Formula, Symmetry, System, Functional, Remark, Result
Hf-O bond breaking by H3PO4(aq) in HfO2 modeled as a Hf(OH)F2-OHf(OH)3 cluster, -, "3 addl. explicit H2O, 1 M etchant, alt. path (not lowest found), ligand association at the metal first", PBE0-D3(BJ)/SMD//B3LYP-D4, "this method missed its lab check; the metal has fewer neighbors than in many solids, so may react far more easily than its film; the metal may hold too few waters; ωB97M-V's barriers on metals are below measured ones; forms with a further bridge, which can be much lower, were left out", ΔG‡ at 25 °C (maximum rise in G from the reactants or any prior minimum) 54.8 kJ mol⁻¹
hydroxylated wurtzite ZnO(0001) bearing 5.6 bridging OH groups per nm², -, "reaction O-H* + O-ZnCl* → (O)2Zn* + HCl (later ligand exchange; following O-H* + ZnCl2 → O-ZnCl* + HCl; the grafted Zn is bonded to one O and one OH of the surface), slab area 1.08 nm² per cell", HSE06-D3(BJ)//r²SCAN+rVV10, r2SCAN+rVV10 missed its lab check on barriers; the polar slab has an unscreened field; the saddle may be that of another motion, "Ea 2.73 eV; backward activation energy from the adsorbed product complex 0.10 eV; overall activation energy (maximum energy increase from any state to any later state, including desorption) 3.07 eV"
"bare CoSi2(111), ending in a Si-Co-Si trilayer", -, "ordered monolayer of the phosphonic acid C4H11O3P (R-PO(OH)2 → RPO3H* + ½ H2, R = butyl), Γ = 3.28 molecules nm⁻², 2/cell", rev-vdW-DF2, "not checked against measurements; a proton has passed between the heads, so the equation gives their average form; includes a rearrangement of the surface", grafting energy per molecule from the vapour onto the ungrafted surface (favourable when negative) -2.24 eV; monolayer formation energy per unit area from the uncoated surface and the gas (negative if favourable) -7.3 eV/nm²
amorphous Ga2O3, -, "O atom (bonded to 3 Ga at 1.84 to 1.94 Å) (the 3rd highest in coupling of 3 such), defect-free, quenched sample 7", LAK on r²SCAN geometries, such values missed their lab check; a learned potential made the glass, C_Q(¹⁷O) 4.21 MHz
gaseous HfCl4(NCMe), -, name: (acetonitrile)tetrachlorohafnium, PBE0-D3(BJ)//ωB97X-D3(BJ), not checked against measurements, vertical detachment energy of the isomerized anion 3.62 eV
Ni3Si, Pm-3m, "Br trapped at a vacancy of Ni, Br next to 11 Ni and 1 Si, one Si atom moved from its own site to a site of Ni, including the vacancy's formation, Br taken from HBr with release of H2, removed Ni referred to the pure element", RPBE on rescaled r²SCAN geometries, not checked against measurements, solution energy without ZPE correction 5.19 eV; solution energy including r2SCAN zero-point energy 5.19 eV
"clean GaAs(001)-c(4×4)β, strained by −3.0% in its plane", -, "neutral Zn atom on Ga's site, periodic surface cell, 1.20 nm²", r²SCAN+rVV10, -, "average Zn–host bond length for Zn in the third atomic layer 2.45 angstrom; mean length of the Zn atom's bonds to the host in the fifth atomic layer 2.41 angstrom; mean length of the Zn atom's bonds to the host (in the seventh atomic layer) 2.41 Å; average Zn–host bond length, ninth atomic layer 2.40 angstrom"
"In-Ga-Zn oxide (amorphous, 1:1:2 metal atomic ratio)", -, "O atom (bonded to 1 Ga and 2 Zn; to 1 Ga and 3 Zn without the defect; 2.87 Å from the defect) at an O vacancy holding two H (charge 0; as two H on metals; the missing O was bonded to 1 In, 1 Ga and 2 Zn; nearest metals In at 2.1 Å, Zn at 2.1 Å, Zn at 2.1 Å, Ga at 2.5 Å and Zn at 3.4 Å)", DFT (r2SCAN), not checked against measurements; a learned potential made the glass; with the core hole its sign may differ, initial-state oxygen 1s core-electron binding energy minus its mean value in the film without defects 0.18 eV; initial-state oxygen 1s core-electron binding energy minus that of the same atom without the defect -0.22 eV
gas-phase dissociation SbCl3(py)⁻ (in loosely held pieces) → SbCl2(py)⁻ (as loosely held pieces) + Cl, -, py: pyridine, ωB97M-V//ωB97X-D3(BJ), not checked against measurements, energy change on dissociation at 0 K 3.24 eV
"In-Ga-Zn oxide (amorphous, 3:2:1 metal atomic ratio)", -, "Ga atom (bonded to 4 O; 3.20 Å from the defect) at interstitial H (charge -1; as a hydroxyl; nearest metals Zn at 2.4 Å, Ga at 2.4 Å, Ga at 2.5 Å, Ga at 2.7 Å and In at 2.9 Å)", DFT (r2SCAN), "such values missed their lab check; a learned potential made the glass; metals trap two of the electrons, and in HSE06 such forms are almost never as stable as charge +1; includes a lasting rearrangement of the glass", ⁷¹Ga NMR quadrupolar coupling parameter C_Q 11.1 MHz; asymmetry parameter η of the electric field gradient tensor 0.46
CH3CH2OH* → CH3CH2O* + H* on Cp-precovered Mo(110) (2.3 Cp/nm²), -, cell cross-section 1.75 nm^2, harmonic transition-state theory on optB88-vdW//rev-vdW-DF2, the same calculation in rev-vdW-DF2 missed its lab check on clean surfaces' barriers; any barrier to entering the layer is left out, decadic logarithm of the reactive sticking coefficient at 300 °C in the absence of blocking by the layer 0.0
gas-phase dissociative ionization e⁻ + AlMe2(NC4H8) → AlMe2 + NC4H8⁺ (rearranged) + 2 e⁻, -, ligand: pyrrolidino, PBE0-D3(BJ)//ωB97X-D3(BJ), not checked against measurements, 0 K thermochemical threshold energy 9.09 eV
the aqueous cleavage of the Si-Br bond of Si(SiH3)3-Br (a cluster model of silicon after a halogen's etch) by HF, -, "4 further explicit waters, etchant at 1 mol/L, associative path", r²SCAN-D4/SMD//B3LYP-D4, "this method missed its lab check; no saddle was found, so a constrained structure stands in for it", "relative free energy of TS2 at 25 °C (Si-Br cleavage, separated reactants taken as zero) -0.7 kJ mol⁻¹"
SiCl2N(CH3)2* → N(CH3)2* + SiCl2* on Si-terminated Mo5Si3(110), -, -, RPBE//rev-vdW-DF2, not checked against measurements, energy of reaction with all species adsorbed separately -0.60 eV
VSi2, No. 180, "sulfur trapped by the vanadium vacancy, S coordinated by 6 Si and 1 V", DFT (r2SCAN), -, minimum S-Si distance 2.15 angstrom; minimum S-V distance 2.45 angstrom; distance from S to the nearest ideal V lattice site (vacant) 0.83 angstrom
a-GaZnO (Ga:Zn = 1:5), -, "O atom (bonded to 3 Ga; 2.72 Å from the defect) at an O vacancy (charge +2; the missing O was bonded to 2 Ga and 1 Zn; nearest metals Zn at 2.3 Å, Ga at 2.9 Å, Ga at 2.9 Å, Zn at 3.0 Å and Zn at 3.2 Å)", DFT (r2SCAN), "not checked against measurements; a learned potential made the glass; includes a lasting rearrangement of the glass; without the cell's charged background, about 0.2 eV higher per unit of positive charge; with the core hole its sign may differ", initial-state oxygen 1s core-electron binding energy minus its mean value in the film without defects 0.88 eV; initial-state oxygen 1s core-electron binding energy minus that of the same atom without the defect 0.54 eV
Si–O bond cleavage of SiH(CH3)2–OSiH3 by the F⁻ anion in aqueous solution (cluster model of a silylated oxide or low-k dielectric film), -, "3 additional explicit H₂O, etchant at 1 mol L⁻¹, associative reaction path", ωB97M-V/SMD//B3LYP-D4, this method missed its lab check, electronic part (gas phase) of the Gibbs activation barrier at 25 °C -58.2 kJ mol⁻¹; continuum solvation component of the Gibbs free energy barrier at 25 °C 59.2 kJ mol⁻¹; zero-point vibrational energy (ZPVE) contribution to the Gibbs energy of activation at 25 °C 9.8 kJ mol⁻¹; thermal enthalpy term in the activation free energy at 25 °C -3.7 kJ mol⁻¹; −TΔS contribution to ΔG‡ at 25 °C 62.7 kJ mol⁻¹
pristine (110) surface of rutile SnO2, -, "ordered monolayer of the phosphonic acid C12H27O3P (R-PO(OH)2 → RPO3H* + H*, R = dodecyl, H* on a surface anion), Γ = 4.66 molecules nm⁻², 2/cell", BEEF-vdW on rev-vdW-DF2 geometries, this kind of calculation missed its lab check; sensitive to the slab's thickness; such changes were mostly too negative; not every molecule is bonded to the surface, "work function change upon coating (vacuum level shift, no band bending) -2.03 eV"
the reaction SiH3Cl* → SiH2Cl* + H* on Si-terminated PtSi(011) (axes b < a < c) precovered with 3.8 CH3 per nm², -, 1.58 nm² cell, r²SCAN+rVV10//rev-vdW-DF2, the same calculation in rev-vdW-DF2 missed its lab check on clean surfaces' barriers; any barrier to entering the layer is left out, transition-state energy referenced to the vapour-phase reactant -0.20 eV
intermediate complex in the ligand exchange Hf(CH3O)4 + SiH2Cl2 → Hf(CH3O)3Cl + SiH2ClOCH3 in the gas phase, -, "singlet state, old and new bonds both present", ωB97X-D3(BJ), -, silicon–oxygen distance for the bond that the reaction forms 1.94 angstrom; Si–O Mayer BO (bond made in the reaction) 0.50
Ta2C, No. 164, "vacancy-mediated migration of Cr, at a Ta lattice site with a paired Ta vacancy, rich limits bounded by the pure elements or by spontaneously forming vacancies, no competing compounds included", RPBE on r²SCAN geometries, the same calculation in r2SCAN missed its lab check; diffusion in real samples may be far faster, activation energy for diffusion including vacancy formation in the tantalum-rich limit 7.93 eV; activation energy for diffusion including vacancy formation in the carbon-rich limit 6.94 eV
AbC BcA-stacked parallel CaI2 bilayer, -, "stacking written from the bottom layer up, anion sites capitalized", rev-vdW-DF2, not checked against measurements, rigid-layer shear (C) mode frequency 11.7 cm⁻¹; LB mode frequency (rigid-layer approximation) 24.3 cm⁻¹
arsenic vacancy near the Al2O3/In0.5Ga0.5As(110) interface, -, "9.1 Å into the In0.5Ga0.5As from interface 2, the lower (110) face of In0.5Ga0.5As against Al2O3, site bonded to 2 Ga + 2 In", hybrid DFT (HSE06), one site in one model; one charge is only metastable; the defect moves or rebonds away from this site; this method missed its lab check, "trap energy ET − EV for the -1/-3 transition, with respect to the In0.5Ga0.5As valence band 1.11 eV; CTL (-1/-3) depth below the In0.5Ga0.5As CBM -0.59 eV; -1/-3 CTL referenced to the VBM of amorphous Al2O3 4.48 eV; EC − Et (-1/-3, a-Al2O3) 0.96 eV; trap energy ET − EV for the -2/-3 transition, with respect to the In0.5Ga0.5As valence band 1.03 eV; CTL (-2/-3) depth below the In0.5Ga0.5As CBM -0.51 eV"
Al3Y, No. 194, C_{i}–V_{Al} pair, r²SCAN + defect scattering theory, not checked against measurements; probably only metastable against splitting into two defects; another form has nearly the same energy, orientationally averaged specific residual resistivity (dilute limit) 34.7 μΩ cm per at.%; dilute-limit defect resistivity per at.% for current along a 42.1 μΩ cm per at.%; dilute-limit defect resistivity per at.% for current along c 19.9 μΩ cm per at.%